Relaxed structures from a DFT study of Sn(NMe2)4 adsorbed on hydroxylated wurtzite ZnO(10-10), with 3.0 terminal OH, 3.0 bridging OH and 3.0 H2O per nm²

They can include metastable forms and reference structures, such as a clean host or a free molecule. Learned potentials proposed many of the starting structures, and made any amorphous part.

A slab (C8H56N4O80SnZn64), relaxed in r2SCAN+rVV10 with the first 88 atoms held:
213
Lattice="12.9027 0 0 0 10.3924 0 0 0 38" pbc="T T F"
H 1.854 4.167 5.003
H 8.318 4.17 5.008
H 1.847 9.373 5
H 8.319 9.37 5.009
H 6.069 4.037 5.57
H 12.515 4.037 5.569
H 6.075 9.238 5.571
H 12.517 9.236 5.568
O 1.286 4.003 5.761
O 5.088 4.026 5.765
O 7.744 4.007 5.762
O 11.533 4.026 5.764
O 1.282 9.206 5.76
O 5.092 9.226 5.764
O 7.747 9.205 5.763
O 11.533 9.224 5.76
H 4.942 3.122 6.176
H 11.389 3.121 6.174
H 4.946 8.321 6.171
H 11.388 8.32 6.169
H 1.544 2.453 6.562
H 7.999 2.456 6.565
H 1.546 7.647 6.561
H 8.002 7.651 6.565
O 4.84 1.925 7.349
O 11.291 1.925 7.347
Zn 1.596 5.087 7.326
Zn 8.048 5.091 7.327
O 4.841 7.121 7.347
O 11.292 7.121 7.347
Zn 1.595 10.286 7.326
Zn 8.048 10.287 7.33
Zn 4.858 0.016 7.388
Zn 11.307 0.016 7.384
O 1.598 1.899 7.387
O 8.049 1.902 7.389
Zn 4.857 5.213 7.388
Zn 11.308 5.212 7.388
O 1.599 7.095 7.386
O 8.051 7.097 7.39
Zn 3.285 2.573 8.286
Zn 6.37 2.577 8.334
Zn 9.738 2.574 8.288
Zn 12.822 2.575 8.333
O 3.223 4.545 8.29
O 9.675 4.546 8.292
Zn 3.287 7.769 8.285
Zn 6.372 7.772 8.333
Zn 9.739 7.77 8.288
Zn 12.823 7.772 8.332
O 3.223 9.742 8.289
O 9.676 9.742 8.292
O 0.008 4.541 8.365
O 6.46 4.542 8.366
O 0.007 9.737 8.365
O 6.46 9.737 8.367
O 3.217 1.942 10.145
O 9.669 1.943 10.146
O 3.217 7.139 10.144
O 9.669 7.139 10.147
O 0 1.941 10.18
O 6.451 1.942 10.181
Zn 0.002 5.164 10.217
Zn 3.221 5.161 10.169
Zn 6.453 5.164 10.218
Zn 9.673 5.161 10.171
O 0 7.138 10.18
O 6.451 7.138 10.181
Zn 0.001 10.359 10.217
Zn 3.221 10.357 10.169
Zn 6.452 10.36 10.218
Zn 9.673 10.357 10.171
Zn 1.617 2.58 11.08
Zn 4.825 2.575 11.082
Zn 8.068 2.58 11.08
Zn 11.278 2.576 11.082
O 1.624 4.546 11.136
O 4.824 4.545 11.131
O 8.075 4.546 11.136
O 11.277 4.545 11.132
Zn 1.617 7.777 11.079
Zn 4.826 7.771 11.081
Zn 8.068 7.777 11.08
Zn 11.279 7.772 11.082
O 1.623 9.742 11.136
O 4.824 9.74 11.131
O 8.075 9.743 11.136
O 11.276 9.74 11.132
O 11.281 7.149 12.945
O 8.055 7.158 12.946
O 1.605 1.962 12.957
O 4.836 1.964 12.959
O 8.048 1.965 12.954
O 11.295 1.961 12.955
Zn 1.608 5.179 13.005
Zn 4.827 5.182 12.99
Zn 8.055 5.189 12.987
Zn 11.3 5.177 12.99
O 1.607 7.155 12.957
O 4.837 7.156 12.957
Zn 1.613 10.383 12.992
Zn 4.838 10.385 12.977
Zn 8.067 10.391 12.986
Zn 11.291 10.384 12.978
Zn 0.001 2.593 13.912
Zn 3.215 2.615 13.881
Zn 6.445 2.581 13.911
Zn 9.671 2.58 13.875
O 3.226 4.584 13.943
O 6.448 4.556 13.921
O 9.668 4.551 13.894
O 12.899 4.563 13.94
Zn 3.22 7.752 13.9
Zn 6.452 7.79 13.882
Zn 9.67 7.783 13.871
Zn 12.888 7.761 13.89
O 3.231 9.728 13.891
O 12.899 9.742 13.908
O 6.456 9.767 13.921
O 9.676 9.756 13.91
Zn 3.324 0.028 15.71
O 3.23 1.981 15.727
O 9.666 1.954 15.725
Zn 9.755 5.199 15.725
O 6.455 7.167 15.746
O 9.667 7.166 15.722
Zn 6.398 0.01 15.774
Zn 12.817 0.007 15.754
O 6.447 1.98 15.799
O 12.882 1.967 15.784
Zn 6.364 5.195 15.769
O 3.22 7.146 15.789
O 12.87 7.139 15.756
Zn 9.768 10.38 15.758
Zn 0.012 5.141 15.856
Zn 3.204 5.137 15.857
Zn 1.599 7.738 16.622
O 1.63 9.765 16.589
Zn 1.615 2.599 16.728
Zn 4.817 2.66 16.7
Zn 11.267 2.653 16.682
O 8.065 4.524 16.668
O 11.266 4.561 16.744
Zn 8.066 7.701 16.73
Zn 11.279 7.814 16.704
Zn 4.848 7.853 16.669
O 8.074 9.715 16.691
O 4.844 9.761 16.729
Zn 8.081 2.523 16.751
O 1.609 4.533 16.77
O 4.839 4.571 16.782
O 11.298 9.732 16.759
H 1.688 10.356 17.399
H 8.11 5.09 17.485
H 8.124 10.262 17.516
H 11.096 5.714 17.846
H 4.74 0.543 17.87
H 11.197 0.556 17.904
H 4.885 5.742 17.882
O 1.899 1.37 18.254
O 4.572 1.432 18.321
O 8.395 1.451 18.33
O 11.052 1.459 18.323
O 8.319 6.625 18.313
O 10.96 6.604 18.319
O 4.998 6.665 18.291
H 1.606 5.131 18.446
H 3.587 1.416 18.476
H 10.068 1.473 18.511
H 9.978 6.632 18.506
O 1.102 7.658 18.528
H 0.827 8.572 18.698
H 1.262 1.38 18.975
H 7.624 6.729 18.968
H 4.324 6.84 19.021
H 7.819 1.622 19.079
H 0.272 3.407 19.14
H 3.126 9.26 19.221
H 12.325 4.933 19.428
H 2.655 3.283 19.501
N 1.528 5.072 19.489
H 4.832 9.02 19.616
C 0.273 4.326 19.733
H 3.612 4.767 19.665
H 11.772 8.601 19.672
C 2.683 4.277 19.955
C 3.81 8.931 20.005
N 3.547 7.535 20.373
H 11.884 10.207 20.409
Sn 1.521 7.09 20.493
C 12.077 9.138 20.573
H 0.202 4.085 20.792
N 0.586 8.923 20.86
H 3.715 9.624 20.851
H 2.631 4.181 21.041
H 5.496 7.239 21.078
C 4.464 7.115 21.428
H 11.416 8.809 21.392
H 11.889 6.092 21.605
H 4.322 6.06 21.667
H 0.862 0.256 22.025
C 0.96 9.555 22.108
N 1.009 6.015 22.225
H 4.357 7.7 22.353
H 2.003 9.342 22.36
C 12.493 6.186 22.512
H 12.249 7.159 22.968
H 0.337 9.243 22.964
H 12.161 5.408 23.213
H 2.837 6.02 23.274
C 1.777 6.204 23.443
H 1.67 7.205 23.896
H 1.437 5.481 24.198

A slab (C8H56N4O80SnZn64), relaxed in r2SCAN+rVV10 with the first 88 atoms held:
213
Lattice="12.9027 0 0 0 10.3924 0 0 0 38" pbc="T T F"
H 1.854 4.167 5.003
H 8.318 4.17 5.008
H 1.847 9.373 5
H 8.319 9.37 5.009
H 6.069 4.037 5.57
H 12.515 4.037 5.569
H 6.075 9.238 5.571
H 12.517 9.236 5.568
O 1.286 4.003 5.761
O 5.088 4.026 5.765
O 7.744 4.007 5.762
O 11.533 4.026 5.764
O 1.282 9.206 5.76
O 5.092 9.226 5.764
O 7.747 9.205 5.763
O 11.533 9.224 5.76
H 4.942 3.122 6.176
H 11.389 3.121 6.174
H 4.946 8.321 6.171
H 11.388 8.32 6.169
H 1.544 2.453 6.562
H 7.999 2.456 6.565
H 1.546 7.647 6.561
H 8.002 7.651 6.565
O 4.84 1.925 7.349
O 11.291 1.925 7.347
Zn 1.596 5.087 7.326
Zn 8.048 5.091 7.327
O 4.841 7.121 7.347
O 11.292 7.121 7.347
Zn 1.595 10.286 7.326
Zn 8.048 10.287 7.33
Zn 4.858 0.016 7.388
Zn 11.307 0.016 7.384
O 1.598 1.899 7.387
O 8.049 1.902 7.389
Zn 4.857 5.213 7.388
Zn 11.308 5.212 7.388
O 1.599 7.095 7.386
O 8.051 7.097 7.39
Zn 3.285 2.573 8.286
Zn 6.37 2.577 8.334
Zn 9.738 2.574 8.288
Zn 12.822 2.575 8.333
O 3.223 4.545 8.29
O 9.675 4.546 8.292
Zn 3.287 7.769 8.285
Zn 6.372 7.772 8.333
Zn 9.739 7.77 8.288
Zn 12.823 7.772 8.332
O 3.223 9.742 8.289
O 9.676 9.742 8.292
O 0.008 4.541 8.365
O 6.46 4.542 8.366
O 0.007 9.737 8.365
O 6.46 9.737 8.367
O 3.217 1.942 10.145
O 9.669 1.943 10.146
O 3.217 7.139 10.144
O 9.669 7.139 10.147
O 0 1.941 10.18
O 6.451 1.942 10.181
Zn 0.002 5.164 10.217
Zn 3.221 5.161 10.169
Zn 6.453 5.164 10.218
Zn 9.673 5.161 10.171
O 0 7.138 10.18
O 6.451 7.138 10.181
Zn 0.001 10.359 10.217
Zn 3.221 10.357 10.169
Zn 6.452 10.36 10.218
Zn 9.673 10.357 10.171
Zn 1.617 2.58 11.08
Zn 4.825 2.575 11.082
Zn 8.068 2.58 11.08
Zn 11.278 2.576 11.082
O 1.624 4.546 11.136
O 4.824 4.545 11.131
O 8.075 4.546 11.136
O 11.277 4.545 11.132
Zn 1.617 7.777 11.079
Zn 4.826 7.771 11.081
Zn 8.068 7.777 11.08
Zn 11.279 7.772 11.082
O 1.623 9.742 11.136
O 4.824 9.74 11.131
O 8.075 9.743 11.136
O 11.276 9.74 11.132
O 8.046 1.965 12.95
O 8.052 7.157 12.945
O 1.606 1.963 12.953
O 4.84 1.963 12.957
O 11.292 1.957 12.953
Zn 1.62 5.194 12.988
Zn 4.839 5.18 12.991
Zn 8.049 5.189 12.99
Zn 11.29 5.19 12.978
O 1.611 7.162 12.961
O 4.827 7.153 12.962
O 11.302 7.16 12.961
Zn 1.617 10.384 12.988
Zn 4.838 10.381 12.982
Zn 8.056 10.39 12.985
Zn 11.291 10.377 12.982
Zn 3.222 2.602 13.877
Zn 6.448 2.585 13.918
Zn 9.665 2.584 13.867
Zn 12.901 2.578 13.898
O 0.004 4.556 13.913
O 3.219 4.575 13.936
O 6.452 4.56 13.937
O 9.674 4.556 13.893
Zn 0.01 7.778 13.918
Zn 3.22 7.76 13.929
Zn 6.445 7.776 13.904
Zn 9.666 7.781 13.868
O 3.225 9.733 13.894
O 0.004 9.754 13.917
O 6.452 9.754 13.915
O 9.669 9.752 13.897
Zn 9.739 0.001 15.739
O 3.214 1.937 15.71
O 9.657 1.966 15.716
Zn 9.736 5.189 15.734
O 9.673 7.153 15.716
Zn 3.312 10.36 15.732
O 6.459 1.944 15.784
O 12.887 1.962 15.776
Zn 3.333 5.22 15.796
Zn 6.366 5.208 15.808
Zn 12.824 5.201 15.751
O 0.014 7.164 15.804
O 3.198 7.177 15.812
O 6.463 7.171 15.763
Zn 6.393 10.364 15.777
Zn 12.834 10.378 15.772
Zn 1.624 2.479 16.713
Zn 4.824 2.614 16.677
Zn 11.262 2.637 16.68
O 1.607 4.509 16.673
O 4.836 4.505 16.727
O 8.072 4.519 16.69
O 11.286 4.549 16.719
Zn 11.263 7.839 16.669
O 1.623 9.722 16.674
O 4.84 9.744 16.735
O 8.077 9.7 16.694
O 11.277 9.746 16.714
Zn 8.066 2.514 16.755
Zn 1.627 7.711 16.824
Zn 8.07 7.682 16.759
Zn 4.862 7.819 16.814
H 8.145 5.079 17.51
H 8.123 10.249 17.517
H 1.668 10.329 17.47
H 1.588 4.9 17.563
H 11.19 5.688 17.826
H 4.729 0.522 17.853
H 11.172 0.562 17.898
H 4.873 5.868 18.112
O 1.904 1.384 18.287
O 4.591 1.42 18.304
O 8.389 1.44 18.326
O 11.026 1.465 18.307
O 8.441 6.622 18.327
O 11.107 6.591 18.289
O 4.897 6.793 18.415
H 3.615 1.438 18.495
H 10.039 1.477 18.498
H 10.14 6.636 18.543
H 0.296 6.863 18.612
O 1.262 6.967 18.62
H 1.281 1.517 19.007
H 7.765 6.716 19.006
H 0.438 9.38 19.022
H 7.828 1.615 19.085
H 2.851 9.352 19.145
H 1.054 3.935 19.229
H 11.635 8.972 19.246
H 2.681 4.68 19.326
H 3.896 7.226 19.489
H 4.513 9.484 19.746
C 12.543 9.321 19.762
C 1.884 4.208 19.91
C 3.498 9.175 20.004
H 12.331 10.343 20.11
H 2.29 3.263 20.299
N 3.486 7.74 20.349
H 3.141 9.775 20.844
Sn 1.478 7.081 20.893
N 0.01 8.483 20.873
N 1.458 5.048 20.994
H 5.451 7.727 21.082
H 12.408 4.202 21.154
C 4.45 7.46 21.43
H 10.923 7.946 21.38
H 4.427 6.398 21.67
C 0.393 4.438 21.765
C 11.834 8.367 21.834
H 0.741 3.496 22.212
H 11.571 9.356 22.237
H 4.197 8.029 22.323
H 0.084 5.096 22.58
H 12.13 7.735 22.672
N 1.76 7.3 22.925
H 1.248 9.332 22.914
H 2.487 5.362 23.24
C 1.691 8.585 23.575
C 2.376 6.308 23.77
H 2.688 8.95 23.886
H 3.376 6.621 24.12
H 1.079 8.543 24.491
H 1.774 6.123 24.674

A slab (C8H56N4O80SnZn64), relaxed in r2SCAN+rVV10 with the first 88 atoms held:
213
Lattice="12.9027 0 0 0 10.3924 0 0 0 38" pbc="T T F"
H 1.854 4.167 5.003
H 8.318 4.17 5.008
H 1.847 9.373 5
H 8.319 9.37 5.009
H 6.069 4.037 5.57
H 12.515 4.037 5.569
H 6.075 9.238 5.571
H 12.517 9.236 5.568
O 1.286 4.003 5.761
O 5.088 4.026 5.765
O 7.744 4.007 5.762
O 11.533 4.026 5.764
O 1.282 9.206 5.76
O 5.092 9.226 5.764
O 7.747 9.205 5.763
O 11.533 9.224 5.76
H 4.942 3.122 6.176
H 11.389 3.121 6.174
H 4.946 8.321 6.171
H 11.388 8.32 6.169
H 1.544 2.453 6.562
H 7.999 2.456 6.565
H 1.546 7.647 6.561
H 8.002 7.651 6.565
O 4.84 1.925 7.349
O 11.291 1.925 7.347
Zn 1.596 5.087 7.326
Zn 8.048 5.091 7.327
O 4.841 7.121 7.347
O 11.292 7.121 7.347
Zn 1.595 10.286 7.326
Zn 8.048 10.287 7.33
Zn 4.858 0.016 7.388
Zn 11.307 0.016 7.384
O 1.598 1.899 7.387
O 8.049 1.902 7.389
Zn 4.857 5.213 7.388
Zn 11.308 5.212 7.388
O 1.599 7.095 7.386
O 8.051 7.097 7.39
Zn 3.285 2.573 8.286
Zn 6.37 2.577 8.334
Zn 9.738 2.574 8.288
Zn 12.822 2.575 8.333
O 3.223 4.545 8.29
O 9.675 4.546 8.292
Zn 3.287 7.769 8.285
Zn 6.372 7.772 8.333
Zn 9.739 7.77 8.288
Zn 12.823 7.772 8.332
O 3.223 9.742 8.289
O 9.676 9.742 8.292
O 0.008 4.541 8.365
O 6.46 4.542 8.366
O 0.007 9.737 8.365
O 6.46 9.737 8.367
O 3.217 1.942 10.145
O 9.669 1.943 10.146
O 3.217 7.139 10.144
O 9.669 7.139 10.147
O 0 1.941 10.18
O 6.451 1.942 10.181
Zn 0.002 5.164 10.217
Zn 3.221 5.161 10.169
Zn 6.453 5.164 10.218
Zn 9.673 5.161 10.171
O 0 7.138 10.18
O 6.451 7.138 10.181
Zn 0.001 10.359 10.217
Zn 3.221 10.357 10.169
Zn 6.452 10.36 10.218
Zn 9.673 10.357 10.171
Zn 1.617 2.58 11.08
Zn 4.825 2.575 11.082
Zn 8.068 2.58 11.08
Zn 11.278 2.576 11.082
O 1.624 4.546 11.136
O 4.824 4.545 11.131
O 8.075 4.546 11.136
O 11.277 4.545 11.132
Zn 1.617 7.777 11.079
Zn 4.826 7.771 11.081
Zn 8.068 7.777 11.08
Zn 11.279 7.772 11.082
O 1.623 9.742 11.136
O 4.824 9.74 11.131
O 8.075 9.743 11.136
O 11.276 9.74 11.132
O 1.605 7.156 12.946
O 1.599 1.963 12.953
O 4.843 1.96 12.958
O 8.047 1.964 12.955
O 11.293 1.961 12.958
Zn 1.613 5.187 12.99
Zn 4.841 5.181 12.986
Zn 8.054 5.189 12.99
Zn 11.292 5.183 12.985
O 4.847 7.154 12.956
O 8.041 7.158 12.952
O 11.294 7.156 12.953
Zn 1.611 10.388 12.988
Zn 4.843 10.379 12.984
Zn 8.054 10.387 12.989
Zn 11.292 10.383 12.982
Zn -0.001 2.579 13.917
Zn 3.217 2.582 13.883
Zn 6.447 2.582 13.922
Zn 9.668 2.583 13.877
O 0.003 4.556 13.921
O 3.223 4.553 13.906
O 6.452 4.56 13.937
O 9.67 4.555 13.9
Zn 0.005 7.78 13.897
Zn 3.221 7.779 13.874
Zn 6.445 7.771 13.93
Zn 9.664 7.782 13.859
O 6.453 9.75 13.932
O 0.001 9.757 13.924
O 3.223 9.752 13.901
O 9.671 9.755 13.9
Zn 9.748 -0.001 15.743
O 3.205 1.954 15.73
O 9.668 1.963 15.73
Zn 9.742 5.192 15.743
O 3.215 7.155 15.716
O 9.656 7.159 15.705
Zn 3.301 10.382 15.748
O 6.445 1.957 15.798
O 12.897 1.969 15.798
Zn 3.297 5.189 15.757
Zn 6.374 5.188 15.801
Zn 12.85 5.184 15.779
O 0.004 7.158 15.768
O 6.446 7.162 15.815
Zn 6.375 10.377 15.791
Zn 12.841 10.391 15.781
Zn 11.276 7.83 16.63
Zn 4.81 2.629 16.704
Zn 11.27 2.645 16.706
O 1.618 4.514 16.694
O 4.828 4.535 16.741
O 8.067 4.503 16.691
O 11.285 4.557 16.724
Zn 4.802 7.819 16.724
O 1.618 9.703 16.681
O 4.829 9.731 16.741
O 8.072 9.714 16.696
O 11.284 9.738 16.728
Zn 1.621 2.518 16.773
Zn 8.071 2.5 16.761
Zn 1.624 7.69 16.766
Zn 8.071 7.713 16.768
H 8.128 5.034 17.527
H 1.661 5.106 17.509
H 1.662 10.256 17.505
H 8.122 10.271 17.519
H 4.722 0.534 17.911
H 11.183 0.534 17.884
H 11.235 5.767 17.896
H 4.691 5.751 17.961
O 1.912 1.417 18.33
O 4.578 1.437 18.326
O 8.387 1.425 18.333
O 11.044 1.431 18.317
O 1.877 6.569 18.298
O 8.475 6.586 18.275
H 9.957 6.618 18.313
O 4.5 6.653 18.342
O 11.006 6.664 18.289
H 10.062 1.449 18.512
H 3.597 1.451 18.521
H 3.501 6.638 18.492
H 12.528 4.185 18.942
H 12.453 8.948 18.948
H 1.247 6.769 19.033
H 1.339 1.591 19.082
H 7.814 1.595 19.086
H 9.979 4.126 19.077
H 10.201 8.976 19.114
H 8.411 6.891 19.196
H 1.223 9.185 19.478
H 8.573 9.291 19.721
C 0.216 8.902 19.813
C 12.502 4.105 20.044
C 9.593 9.011 20.02
C 10.097 4.097 20.175
H 12.526 3.033 20.287
H 0.513 4.562 20.431
N 0.26 7.554 20.368
H 10.07 3.04 20.472
H 12.794 9.671 20.533
H 9.227 4.593 20.614
N 11.326 4.707 20.641
N 9.567 7.717 20.691
H 9.973 9.831 20.651
Sn 11.354 6.708 20.977
H 2.249 7.691 21.013
C 1.258 7.489 21.438
H 7.646 7.931 21.496
C 8.673 7.755 21.844
H 1.282 6.493 21.885
H 1.083 8.215 22.244
H 8.697 6.809 22.384
H 8.916 8.552 22.561
N 11.436 6.705 23.015
H 11.18 8.789 23.077
H 11.918 4.683 23.201
C 11.5 7.962 23.719
C 11.972 5.605 23.781
H 0.12 5.768 24.081
H 12.515 8.199 24.079
H 10.841 7.961 24.602
H 11.397 5.458 24.707

A slab (C8H56N4O80SnZn64), relaxed in r2SCAN+rVV10 with the first 88 atoms held:
213
Lattice="12.9027 0 0 0 10.3924 0 0 0 38" pbc="T T F"
H 1.854 4.167 5.003
H 8.318 4.17 5.008
H 1.847 9.373 5
H 8.319 9.37 5.009
H 6.069 4.037 5.57
H 12.515 4.037 5.569
H 6.075 9.238 5.571
H 12.517 9.236 5.568
O 1.286 4.003 5.761
O 5.088 4.026 5.765
O 7.744 4.007 5.762
O 11.533 4.026 5.764
O 1.282 9.206 5.76
O 5.092 9.226 5.764
O 7.747 9.205 5.763
O 11.533 9.224 5.76
H 4.942 3.122 6.176
H 11.389 3.121 6.174
H 4.946 8.321 6.171
H 11.388 8.32 6.169
H 1.544 2.453 6.562
H 7.999 2.456 6.565
H 1.546 7.647 6.561
H 8.002 7.651 6.565
O 4.84 1.925 7.349
O 11.291 1.925 7.347
Zn 1.596 5.087 7.326
Zn 8.048 5.091 7.327
O 4.841 7.121 7.347
O 11.292 7.121 7.347
Zn 1.595 10.286 7.326
Zn 8.048 10.287 7.33
Zn 4.858 0.016 7.388
Zn 11.307 0.016 7.384
O 1.598 1.899 7.387
O 8.049 1.902 7.389
Zn 4.857 5.213 7.388
Zn 11.308 5.212 7.388
O 1.599 7.095 7.386
O 8.051 7.097 7.39
Zn 3.285 2.573 8.286
Zn 6.37 2.577 8.334
Zn 9.738 2.574 8.288
Zn 12.822 2.575 8.333
O 3.223 4.545 8.29
O 9.675 4.546 8.292
Zn 3.287 7.769 8.285
Zn 6.372 7.772 8.333
Zn 9.739 7.77 8.288
Zn 12.823 7.772 8.332
O 3.223 9.742 8.289
O 9.676 9.742 8.292
O 0.008 4.541 8.365
O 6.46 4.542 8.366
O 0.007 9.737 8.365
O 6.46 9.737 8.367
O 3.217 1.942 10.145
O 9.669 1.943 10.146
O 3.217 7.139 10.144
O 9.669 7.139 10.147
O 0 1.941 10.18
O 6.451 1.942 10.181
Zn 0.002 5.164 10.217
Zn 3.221 5.161 10.169
Zn 6.453 5.164 10.218
Zn 9.673 5.161 10.171
O 0 7.138 10.18
O 6.451 7.138 10.181
Zn 0.001 10.359 10.217
Zn 3.221 10.357 10.169
Zn 6.452 10.36 10.218
Zn 9.673 10.357 10.171
Zn 1.617 2.58 11.08
Zn 4.825 2.575 11.082
Zn 8.068 2.58 11.08
Zn 11.278 2.576 11.082
O 1.624 4.546 11.136
O 4.824 4.545 11.131
O 8.075 4.546 11.136
O 11.277 4.545 11.132
Zn 1.617 7.777 11.079
Zn 4.826 7.771 11.081
Zn 8.068 7.777 11.08
Zn 11.279 7.772 11.082
O 1.623 9.742 11.136
O 4.824 9.74 11.131
O 8.075 9.743 11.136
O 11.276 9.74 11.132
O 4.846 7.151 12.948
O 8.055 7.16 12.948
O 11.29 7.151 12.948
Zn 1.619 0.001 12.984
Zn 4.841 0.007 12.976
Zn 8.061 0.004 12.978
Zn 11.286 0.008 12.968
O 1.611 1.968 12.976
O 4.8 1.978 12.988
O 8.044 1.972 12.952
O 11.312 1.977 12.972
Zn 1.621 5.182 12.994
Zn 4.831 5.177 12.984
Zn 8.059 5.195 12.985
Zn 11.294 5.18 12.981
O 1.609 7.156 12.951
Zn 6.433 2.597 13.902
Zn 9.669 2.596 13.864
O 3.228 4.521 13.901
O 0.001 4.551 13.908
O 6.453 4.571 13.924
O 9.671 4.566 13.905
Zn 3.228 7.807 13.859
Zn 6.451 7.775 13.901
Zn 9.673 7.781 13.868
Zn 12.899 7.779 13.891
O 3.234 9.781 13.91
O 6.457 9.753 13.899
O 9.673 9.754 13.884
O 12.895 9.757 13.883
Zn 0.024 2.578 13.968
Zn 3.186 2.552 14.008
Zn 6.408 0.014 15.739
Zn 12.848 0.034 15.715
O 9.657 1.962 15.71
Zn 3.326 5.159 15.734
Zn 9.749 5.21 15.746
O 3.26 7.123 15.681
O 9.67 7.174 15.722
Zn 9.747 10.39 15.718
Zn 3.296 0.037 15.768
O 6.433 1.984 15.772
Zn 6.392 5.192 15.783
Zn 12.822 5.157 15.764
O 12.867 7.132 15.752
O 6.469 7.164 15.779
O 0.042 2.001 15.869
O 3.126 1.996 15.932
O 1.624 9.613 16.499
O 1.625 4.573 16.642
Zn 1.628 7.651 16.64
Zn 4.829 7.848 16.649
Zn 8.061 2.508 16.742
Zn 11.256 2.637 16.674
O 8.077 4.519 16.693
O 11.27 4.545 16.739
Zn 11.283 7.848 16.683
O 8.078 9.725 16.674
O 4.86 9.752 16.685
O 11.302 9.765 16.7
Zn 4.824 2.638 16.773
O 4.856 4.552 16.757
Zn 8.08 7.718 16.756
Zn 1.574 2.51 17.144
H 1.676 5.16 17.434
H 1.504 10.092 17.381
H 8.128 5.065 17.52
H 8.128 10.296 17.49
H 5.007 0.509 17.813
H 11.095 0.499 17.794
H 4.763 5.801 17.91
H 11.183 5.755 17.889
O 1.096 0.791 18.349
O 5.011 1.384 18.317
O 8.375 1.426 18.311
O 11.006 1.392 18.279
O 8.401 6.649 18.328
O 1.97 6.743 18.301
O 4.614 6.706 18.313
O 11.055 6.658 18.311
H 0.133 0.699 18.39
H 10.032 1.435 18.515
H 3.625 6.733 18.487
H 10.073 6.681 18.51
H 3.318 4.374 18.59
H 0.366 4.857 18.83
H 2.887 9.375 18.927
H 7.711 1.534 18.998
H 1.382 6.947 19.034
H 4.306 1.204 19.065
H 7.832 6.816 19.084
N 1.666 3.204 19.245
H 12.464 3.357 19.287
C 0.436 3.986 19.484
C 2.898 3.975 19.514
H 11.809 9.395 19.504
H 0.625 8.973 19.565
H 4.501 9.221 19.618
C 3.472 9.533 19.833
H 3.666 3.338 19.961
N 3.449 0.553 20.223
H 2.727 4.819 20.185
C 12.677 9.278 20.176
Sn 1.54 1.404 20.412
H 0.365 4.344 20.518
H 3.082 8.872 20.62
N 0.076 0.078 20.935
H 12.435 8.446 20.854
H 5.348 0.537 21.122
H 10.95 0.665 21.133
C 4.306 0.749 21.395
C 11.852 0.496 21.743
H 4.245 1.779 21.75
H 1.876 4.28 21.914
H 4.036 0.089 22.228
H 12.086 1.42 22.273
N 1.594 2.232 22.305
H 11.605 10.12 22.491
C 2.046 3.543 22.695
H 3.12 3.577 22.957
H 1.375 0.307 23.122
C 1.663 1.315 23.425
H 1.496 3.883 23.585
H 2.674 1.268 23.864
H 0.981 1.63 24.23
